Simulation summary

| Formula | System | Functional | Remark | Result |
|---|---|---|---|---|
| the reaction H2O2* → OOH* + H* on Ir(111) precovered with 3.1 acac per nm² | 1.61 nm² cell, acac: acetylacetonate | harmonic transition-state theory on RPBE//rev-vdW-DF2 | the layer has a lower arrangement that the search missed; the search may have missed a lower arrangement of the layer | log10 kf(200 °C) in s⁻¹ 1.3; log10 kf(300 °C) in s⁻¹ 3.0; log10 kf(400 °C) in s⁻¹ 4.3 |
| elementary step HCHO* → HCO* + H* on PF3-covered Rh(111) with 3.0 preadsorbed PF3 per nm² | cell cross-section 1.01 nm^2 | harmonic transition-state theory on RPBE//rev-vdW-DF2 | - | log10 kf(200 °C) in s⁻¹ 12.3; log10 kf(300 °C) in s⁻¹ 12.4; log10 kf(400 °C) in s⁻¹ 12.6; log10 of the site-normalized backward rate constant in s⁻¹ at unit coverages, 300 °C 7.3 |
| reaction HCOOH* + Cl* → HCOO* + HCl* on Ru(0001) precovered with 5.9 Cl per nm² | cell cross-section 1.02 nm^2 | harmonic transition-state theory on optB88-vdW//rev-vdW-DF2 | the same calculation in rev-vdW-DF2 missed its lab check on clean surfaces' barriers; the saddle is mainly another motion than the bond's breaking | log10(kf/s⁻¹) at 200 °C, per site at unit coverages 3.5; log10(kf/s⁻¹) at 300 °C, per site at unit coverages 5.0; log10(kf/s⁻¹) at 400 °C, per site at unit coverages 6.0; log10 of the site-normalized backward rate constant in s⁻¹ at unit coverages, 300 °C 7.1 |